compound, symmetry, case, functional, calculated band gap [eV]
Mg2HgZn2Te5, I-4m2, -, HSE, 1.9
In2GaAlSb4, Amm2, "(001) biaxial strain, ε = +0.5%", r²SCAN, 0.2